Simulation summary

delta-SnAu, (101̄1) surface plane, terminated by half a layer of Au over Sn; r²SCAN; outward shift δz of outer Au atoms with respect to mid-slab: -0.75 Å
orthorhombic AlMg₄ in Immm, (001) surface plane, terminated by Mg over Mg and Al; r²SCAN; outward shift δz of outer Mg atoms with respect to mid-slab: -0.03 Å
monoclinic AgRuS₂O₈ in C2/m, (101̄) surface plane, terminated by O over 3 O; r²SCAN; outward shift δz of outer O atoms with respect to mid-slab: 0.20 Å
trigonal MoCr₂Sr₃O₉ in P3̄m1, (101̄0) surface plane, terminated by half a layer of O over SrCrO, 2 O and SrMoO; r2SCAN+U; outward shift δz of outer O atoms with respect to mid-slab: 0.35 Å
Sr2Sn(OH)8 in P21/c, (001) surface, ending in half a plane of O4H2 over 2 H; r²SCAN; outward shift δz of outer H atoms with respect to mid-slab: 0.26 Å
tetragonal Sn₂TiO₄ in P4₂/mbc, (100) surface plane, terminated by Sn (out of SnO₂) over 2 O (out of SnO₂) and Sn; r²SCAN; outward shift δz of outer Sn atoms with respect to mid-slab: -0.20 Å
TbAu2Si2 in I4/mmm, (101) surface, ending in half a plane of Tb over Au; r²SCAN; outward shift δz of outer Tb atoms with respect to mid-slab: -0.40 Å
kotoite-type cadmium orthoborate, (001) surface plane, terminated by Cd over 2 O; r²SCAN; outward shift δz of outer Cd atoms with respect to mid-slab: -0.27 Å